Computed values

Task: estimate the r²SCAN+rVV10 result for LuAlO3 (Pnma).
Answer: ΔE<sub>f</sub> -3.68 eV/atom

Task: estimate the r²SCAN+rVV10 result for ScSbTe (Pnma).
Answer: ΔE<sub>f</sub> -0.98 eV/atom

Q: What does r²SCAN+U give for NbV<sub>2</sub>O<sub>6</sub> (P1)?
A: The ΔE<sub>f</sub> is -2.64 eV/atom.

Task: estimate the r²SCAN result for La3AlO (Pm-3m).
Answer: ΔE<sub>f</sub> -1.46 eV/atom

Task: estimate the r²SCAN+rVV10 result for Mg<sub>2</sub>CdSeS<sub>2</sub> (Cmc2<sub>1</sub>).
Answer: ΔE<sub>f</sub> -1.32 eV/atom

Q: What does r²SCAN give for Sc3CuAl3Si2 (P-62m)?
A: The ΔE<sub>f</sub> is -0.66 eV/atom.

Q: What does r²SCAN give for Mn<sub>2</sub>As (dimanganese arsenide) (P4/nmm)?
A: The ΔE<sub>f</sub> is -0.36 eV/atom.

Q: What does r²SCAN+rVV10 give for Li<sub>4</sub>Ba<sub>3</sub>Bi<sub>4</sub> (Immm)?
A: The ΔE<sub>f</sub> is -0.95 eV/atom.